crystal, symmetry, functional, result
Ag2SnGeCl6, R3, LDA, theoretical minimum vertical band gap 2.713 eV
W2SnS4Se2, P3m1, rVV10, N(E) within ~0.2 eV of E_F 0.246 states/eV per atom